Computed values

We ran harmonic transition-state theory on rev-vdW-DF2 on HCOOH* dissociation into HCO* and OH* on Mo(110) with 2.7 preadsorbed N(CH3)2 per nm² (1.12 nm² cell) (remark: this method missed its lab check on clean surfaces' barriers) and found that its log10 k_fwd (s⁻¹) at 200 °C is 11.7, its log10 k_fwd (s⁻¹) at 300 °C is 12.0, its log10 k_fwd (s⁻¹) at 400 °C is 12.2 and its log10 of the reverse rate constant in s⁻¹ at 300 °C, per site at unit coverages is -3.0.
When *CH3N(CH)CH2 → *CH3NCH2 + *CH on the Al-terminated (100) facet of NiAl is calculated with harmonic transition-state theory on RPBE//rev-vdW-DF2, the log10 k_fwd (s⁻¹) at 200 °C is 3.5, the log10 k_fwd (s⁻¹) at 300 °C is 5.4, the log10 k_fwd (s⁻¹) at 400 °C is 6.7 and the log10 of the reverse rate constant in s⁻¹ at 300 °C, per site at unit coverages is -2.0.
We ran harmonic transition-state theory on rev-vdW-DF2 on H2O* → OH* + H* on Rh(111) precovered with 3.0 PF3/nm² (1.01 nm² cell) (remark: this method missed its lab check on clean surfaces' barriers) and found that its log10 k_fwd (s⁻¹) at 200 °C is 3.7, its log10 k_fwd (s⁻¹) at 300 °C is 5.2, its log10 k_fwd (s⁻¹) at 400 °C is 6.3, its log10 of the reverse rate constant in s⁻¹ at 300 °C, per site at unit coverages is 5.4 and its log10 of the probability of reaction per impinging gas molecule at 300 °C, provided the layer does not block it is -5.4.
When the surface step Ir(cyclo[CCH2CH2CHCHCH2CH2CH])(C5H4Et)* → Ir(C5H4Et)* + cyclo[CCH2CH2CHCHCH2CH2CH]* on Ir(211) is calculated with harmonic transition-state theory on r2SCAN+rVV10//rev-vdW-DF2 (remark: the same calculation in rev-vdW-DF2 missed its lab check on barriers; an adsorbate's ring lies on the surface, and has nearly left its metal; the saddle has no imaginary mode on a rigid slab), the log10 k_fwd (s⁻¹) at 200 °C is 11.0, the log10 k_fwd (s⁻¹) at 300 °C is 11.3, the log10 k_fwd (s⁻¹) at 400 °C is 11.6 and the log10 of the reverse rate constant in s⁻¹ at 300 °C, per site at unit coverages is 6.6.
When the reaction Si2Cl6* → 2 SiCl3* on Ni-terminated δ-Ni2Si(100) (axes b < a < c) precovered with 1.9 CH2CHCH2 per nm² (1.05 nm² cell) is calculated with harmonic transition-state theory on RPBE//rev-vdW-DF2 (remark: the barrier may be too high, as the path starts above the reactants' lowest state; the layer rearranges into a higher form than its reference, and a lower one may exist; may be too fast, as any rise to the separated fragments isn't counted; the reactant is unbound in this method, so this means little), the log10 k_fwd (s⁻¹) at 200 °C is -7.1, the log10 k_fwd (s⁻¹) at 300 °C is -3.4 and the log10 k_fwd (s⁻¹) at 400 °C is -0.8.
We ran harmonic transition-state theory on rev-vdW-DF2 on HCO(ads) → CO(ads) + H(ads) on HfN(100) with mixed Hf/N termination (remark: this method missed its lab check on barriers; no saddle was found on the path) and found that its log10 k_fwd (s⁻¹) at 200 °C is 6.6, its log10 k_fwd (s⁻¹) at 300 °C is 8.0, its log10 k_fwd (s⁻¹) at 400 °C is 9.0 and its log10 of the reverse rate constant in s⁻¹ at 300 °C, per site at unit coverages is 8.4.
When AlH(CH3)I* → Al(CH3)I* + H* on Al/Cu-terminated η2-CuAl(001) (axes b < c < a) is calculated with harmonic transition-state theory on RPBE//rev-vdW-DF2 (remark: no saddle was found on the path), the log10 k_fwd (s⁻¹) at 200 °C is 8.3, the log10 k_fwd (s⁻¹) at 300 °C is 9.4, the log10 k_fwd (s⁻¹) at 400 °C is 10.1, the log10 of the reverse rate constant in s⁻¹ at 300 °C, per site at unit coverages is 11.3 and the log10 of the reactive sticking coefficient at 300 °C is 0.0.
When the reaction Ru(C2H5)Cp(CO)2* → Ru(cyclo[CCHCHCHCH])(C2H5)(CO)2* + H* on Ru(10-15) precovered with 1.8 (Cp) per nm² (1.69 nm² cell) is calculated with harmonic transition-state theory on r2SCAN+rVV10//rev-vdW-DF2 (remark: the same calculation in rev-vdW-DF2 missed its lab check on clean surfaces' barriers; may be too fast, as any rise to the separated fragments isn't counted), the log10 k_fwd (s⁻¹) at 200 °C is 12.4, the log10 k_fwd (s⁻¹) at 300 °C is 12.2, the log10 k_fwd (s⁻¹) at 400 °C is 12.1 and the log10 of the probability of reaction per impinging gas molecule at 300 °C, provided the layer does not block it is 0.0.
We ran harmonic transition-state theory on r2SCAN+rVV10//rev-vdW-DF2 on the reaction SiClCH2CHCH2* → SiCH2CHCH2* + Cl* on Ni/Si-terminated NiSi(010) (axes b < a < c) (remark: the same calculation in rev-vdW-DF2 missed its lab check on barriers) and found that its log10 k_fwd (s⁻¹) at 200 °C is 9.3, its log10 k_fwd (s⁻¹) at 300 °C is 9.9, its log10 k_fwd (s⁻¹) at 400 °C is 10.3 and its log10 of the reverse rate constant in s⁻¹ at 300 °C, per site at unit coverages is 9.7.
When CH3* → CH2* + H* over Al/Ir-terminated IrAl(110) already carrying 7.8 CH3/nm² (1.02 nm² cell) is calculated with harmonic transition-state theory on r2SCAN+rVV10//rev-vdW-DF2 (remark: the same calculation in rev-vdW-DF2 missed its lab check on clean surfaces' barriers), the log10 k_fwd (s⁻¹) at 200 °C is 7.9, the log10 k_fwd (s⁻¹) at 300 °C is 8.8, the log10 k_fwd (s⁻¹) at 400 °C is 9.5 and the log10 of the reverse rate constant in s⁻¹ at 300 °C, per site at unit coverages is 2.9.
We ran harmonic transition-state theory on r2SCAN+rVV10//rev-vdW-DF2 on the reaction MoNBr3* → MoNBr2* + Br* on Mo/N-terminated β-Mo2N(001) (remark: the same calculation in rev-vdW-DF2 missed its lab check on barriers) and found that its log10 k_fwd (s⁻¹) at 200 °C is 12.2, its log10 k_fwd (s⁻¹) at 300 °C is 12.2, its log10 k_fwd (s⁻¹) at 400 °C is 12.3 and its log10 of the reverse rate constant in s⁻¹ at 300 °C, per site at unit coverages is 11.5.
We ran harmonic transition-state theory on RPBE//rev-vdW-DF2 on the reaction NiH(tmeda)Cl* → Ni(tmeda)Cl* + H* on Ni(111) (tmeda: tetramethylethylenediamine) and found that its log10 k_fwd (s⁻¹) at 200 °C is 11.2, its log10 k_fwd (s⁻¹) at 300 °C is 11.5, its log10 k_fwd (s⁻¹) at 400 °C is 11.7 and its log10 of the reverse rate constant in s⁻¹ at 300 °C, per site at unit coverages is 11.4.